Calculated properties

Within r2SCAN+U, Na₂MoF₆ (space group C2/m, No. 12) is found to have a computed minimum direct energy gap of 1.90 eV. RbPdAuCl4 (space group P21/c) was studied in r²SCAN, where its cell volume per atom equals 28.4 A^3/atom. Within r2SCAN+rVV10, K₃Bi₂ (space group C2/c, No. 15) is found to have a heat of formation of -0.47 eV/atom. Within r2SCAN+D4, GaOI (space group Pca21) is found to have an exfoliation energy (E_exf) of 14.1 meV Å⁻².